DFT-r2SCAN gives an O atom (bonded to 1 In and 4 Zn at 2.00 to 2.35 Å) in amorphous InZnO_x (In/Zn = 1/3) (quenched sample no. 4, free of defects) (remark: such values missed their lab check; a learned potential made the glass) a nuclear quadrupole coupling constant C_Q of ¹⁷O of 2.66 MHz and an EFG asymmetry parameter η of 0.22.

DFT-r2SCAN predicts that an O atom (bonded to 1 In, 1 Ga and 2 Zn; 3.79 Å from the defect) at an O vacancy holding two H (charge +2; as one H on metal and a hydroxyl; the missing O was bonded to 2 In, 1 Ga and 1 Zn; nearest metals Zn at 2.0 Å, Ga at 2.1 Å, In at 2.6 Å, In at 2.7 Å and Ga at 3.3 Å) in low-density amorphous structure of InGaZnO4 at 4.75 grams per cubic centimetre (remark: such values missed their lab check; a learned potential made the glass) has a nuclear quadrupole coupling constant C_Q of ¹⁷O of -2.65 MHz and an EFG asymmetry parameter η of 0.25.

r2SCAN with semicore states predicts that an O atom (bonded to 2 In and 1 Ga at 1.85 to 2.19 Å) in amorphous oxide with a metal composition of In:Ga:Zn = 2:2:1 (quenched sample no. 2, free of defects) (remark: such values missed their lab check; a learned potential made the glass) has a nuclear quadrupole coupling constant C_Q of ¹⁷O of 3.15 MHz.

r2SCAN with semicore states predicts that an O atom (bonded to 2 In and 2 Ga at 1.84 to 2.41 Å) in amorphous oxide with a metal composition of In:Ga:Zn = 4:2:3 (quenched sample no. 6, free of defects) (remark: such values missed their lab check; a learned potential made the glass) has a nuclear quadrupole coupling constant C_Q of ¹⁷O of 2.46 MHz.

HSE06 on r2SCAN geometries predicts that an O atom (bonded to 4 Zn; to 3 Zn without the defect; 2.79 Å from the defect) at an O vacancy holding two H (charge 0; as two H on metals; the missing O was bonded to 2 Ga and 1 Zn; nearest metals Ga at 1.7 Å, Zn at 1.9 Å, Ga at 2.9 Å, Zn at 3.4 Å and Zn at 3.6 Å) in amorphous Ga-Zn oxide (Ga:Zn = 1:5) (remark: such values missed their lab check; a learned potential made the glass; includes a lasting rearrangement of the glass) has a nuclear quadrupole coupling constant C_Q of ¹⁷O of 2.88 MHz.

DFT-r2SCAN gives an O atom (bonded to 4 Ga; 2.63 Å from the defect) at interstitial H (charge -1; as H on metal; nearest metals Ga at 1.6 Å, Ga at 2.1 Å, Ga at 2.8 Å, Ga at 2.8 Å and Ga at 3.5 Å) in amorphous Ga2O3 (a-Ga2O3) (remark: such values missed their lab check; a learned potential made the glass; usually not the lowest form at this charge) a nuclear quadrupole coupling constant C_Q of ¹⁷O of 2.58 MHz and an EFG asymmetry parameter η of 0.43.

DFT-r2SCAN gives an O atom (bonded to 3 In and 1 Zn; 2.89 Å from the defect) at an O vacancy (charge +2; the missing O was bonded to 1 In, 1 Ga and 2 Zn; nearest metals Zn at 1.8 Å, In at 2.1 Å, Zn at 2.5 Å, Ga at 2.7 Å and Zn at 3.1 Å) in amorphous oxide with a metal composition of In:Ga:Zn = 2:1:3 (remark: such values missed their lab check; a learned potential made the glass; includes a lasting rearrangement of the glass) a nuclear quadrupole coupling constant C_Q of ¹⁷O of -2.24 MHz and an EFG asymmetry parameter η of 0.26.

DFT-r2SCAN predicts that an O atom (bonded to 1 In and 2 Ga; 2.96 Å from the defect) at an O vacancy holding two H (charge +2; as one H on metal and a hydroxyl; the missing O was bonded to 1 In, 1 Ga and 2 Zn; nearest metals Ga at 1.7 Å, Zn at 2.1 Å, Zn at 2.3 Å, In at 2.8 Å and Ga at 3.5 Å) in amorphous oxide with a metal composition of In:Ga:Zn = 1:3:2 (remark: such values missed their lab check; a learned potential made the glass) has a nuclear quadrupole coupling constant C_Q of ¹⁷O of 5.38 MHz and an EFG asymmetry parameter η of 0.50.